DFT results

## aqueous [Ca(SO4)(H2O)7], square antiprismatic, singlet, ligand bound by 1 sulfuryl O; ligand, in any protonation state: sulfate
B3LYP-D4/C-PCM with 12 explicit outer waters results
mean bond length from Ca to the ligand's sulfuryl O: 2.451 Å
mean bond length from Ca to water: 2.507 Å
number of hydrogen bonds donated to the outer waters: 10
number of hydrogen bonds accepted from the outer waters: 7